First-principles data

amorphous In-Ga-Zn-O (In:Ga:Zn = 2:1:2), Zn atom (bonded to 4 O; 2.98 Å from the defect) at interstitial H (charge -1; as H on metal; nearest metals Ga at 1.7 Å, Ga at 1.8 Å, In at 2.7 Å, Zn at 3.0 Å and Ga at 3.3 Å) / HSE06 on r²SCAN geometries (remark: such values missed their lab check; a learned potential made the glass; usually not the lowest form at this charge) / quadrupole coupling C_Q of ⁶⁷Zn -31.5 MHz
amorphous In-Ga-Zn-O (In:Ga:Zn = 1:3:2), Zn atom (bonded to 4 O; 2.77 Å from the defect) at interstitial H (charge +1; as a hydroxyl; nearest metals Ga at 2.4 Å, Zn at 2.5 Å, Zn at 2.8 Å, Zn at 2.9 Å and Zn at 2.9 Å) / r²SCAN (remark: such values missed their lab check; a learned potential made the glass) / quadrupole coupling C_Q of ⁶⁷Zn 25.1 MHz / field-gradient asymmetry η 0.31
amorphous In-Ga-Zn oxide (In:Ga:Zn = 1:1:2), Zn atom (bonded to 4 O at 1.97 to 2.09 Å), defect-free, quenched sample 2 / r²SCAN (remark: such values missed their lab check; a learned potential made the glass) / quadrupole coupling C_Q of ⁶⁷Zn -20.1 MHz / field-gradient asymmetry η 0.68
amorphous In-Zn mixed oxide with a molar In-to-Zn ratio of 1:3, Zn atom (neighbours O at 1.97, 2.02 and 2.07 Å; H at 1.66 Å; nearest metal Zn at 2.60 Å; 1.66 Å from the defect) at interstitial H (charge -1; as H on metal; nearest metals Zn at 1.7 Å, Zn at 1.7 Å, Zn at 2.9 Å, In at 2.9 Å and Zn at 3.1 Å) / r²SCAN (remark: such values missed their lab check; a learned potential made the glass; usually not the lowest form at this charge) / quadrupole coupling C_Q of ⁶⁷Zn 16.1 MHz / field-gradient asymmetry η 0.53
reduced-density amorphous InGaZnO4 (ρ = 5.53 g cm⁻³), Zn atom (bonded to 3 O and 1 H; to 4 O without the defect; 1.72 Å from the defect) at an O vacancy holding one H (charge -1; as H on metal; the missing O was bonded to 1 In, 1 Ga and 2 Zn; nearest metals Ga at 1.9 Å, Zn at 2.0 Å, In at 2.2 Å, Zn at 2.7 Å and Ga at 3.5 Å) / r²SCAN (remark: such values missed their lab check; a learned potential made the glass; it may ionize in a larger cell; metals trap two of the electrons, and in HSE06 such forms are almost never as stable as charge +1; the sign means little, as η is near 1) / quadrupole coupling C_Q of ⁶⁷Zn 17.4 MHz / field-gradient asymmetry η 0.90
amorphous In-Ga-Zn-O (In:Ga:Zn = 4:2:3), Zn atom (bonded to 4 O; 3.29 Å from the defect) at an O vacancy holding one H (charge -1; as H on metal; the missing O was bonded to 1 In, 1 Ga and 1 Zn; nearest metals Ga at 1.4 Å, In at 1.8 Å, Zn at 2.2 Å, In at 3.2 Å and Zn at 3.3 Å) / r²SCAN (remark: such values missed their lab check; a learned potential made the glass; it may ionize in a larger cell; metals trap two of the electrons, and in HSE06 such forms are almost never as stable as charge +1) / quadrupole coupling C_Q of ⁶⁷Zn -21.9 MHz / field-gradient asymmetry η 0.72
amorphous In-Ga-Zn-O (In:Ga:Zn = 1:3:6), Zn atom (bonded to 4 O; 2.47 Å from the defect) at interstitial H (charge -1; as a hydroxyl; nearest metals Zn at 2.5 Å, Zn at 2.5 Å, Zn at 2.6 Å, Zn at 2.8 Å and Zn at 3.0 Å) / LAK on r²SCAN geometries (remark: such values missed their lab check; a learned potential made the glass; it may ionize in a larger cell; metals trap two of the electrons, and in HSE06 such forms are almost never as stable as charge +1) / quadrupole coupling C_Q of ⁶⁷Zn -20.3 MHz
amorphous In-Zn mixed oxide with a molar In-to-Zn ratio of 5:1, Zn atom (bonded to 5 O; 2.87 Å from the defect) at an O vacancy holding one H (charge -1; as H on metal; the missing O was bonded to 3 In; nearest metals In at 1.9 Å, In at 2.0 Å, In at 2.4 Å, In at 2.7 Å and Zn at 4.0 Å) / r²SCAN (remark: such values missed their lab check; a learned potential made the glass; the structure isn't a minimum in HSE06; it may ionize in a larger cell; metals trap two of the electrons, and in HSE06 such forms are almost never as stable as charge +1) / quadrupole coupling C_Q of ⁶⁷Zn 33.9 MHz / field-gradient asymmetry η 0.70
amorphous In-Ga-Zn oxide (In:Ga:Zn = 1:1:4), Zn atom (bonded to 4 O at 1.94 to 2.06 Å), defect-free, quenched sample 3 / r²SCAN (remark: such values missed their lab check; a learned potential made the glass) / quadrupole coupling C_Q of ⁶⁷Zn 12.4 MHz / field-gradient asymmetry η 0.40
amorphous Ga-Zn mixed oxide with a molar Ga-to-Zn ratio of 1:2, Zn atom (bonded to 4 O at 1.90 to 2.15 Å), defect-free, quenched sample 2 / r²SCAN with semicore states (remark: such values missed their lab check; a learned potential made the glass) / quadrupole coupling C_Q of ⁶⁷Zn 28.1 MHz
amorphous In-Ga-Zn-O (In:Ga:Zn = 2:1:1), Zn atom (bonded to 5 O at 1.98 to 2.20 Å), defect-free, quenched sample 4 / r²SCAN (remark: such values missed their lab check; a learned potential made the glass) / quadrupole coupling C_Q of ⁶⁷Zn -19.3 MHz / field-gradient asymmetry η 0.89
amorphous In-Zn mixed oxide with a molar In-to-Zn ratio of 1:1, Zn atom (bonded to 4 O at 1.87 to 2.17 Å), defect-free, quenched sample 4 / r²SCAN (remark: such values missed their lab check; a learned potential made the glass; the sign means little, as η is near 1) / quadrupole coupling C_Q of ⁶⁷Zn 23.2 MHz / field-gradient asymmetry η 0.94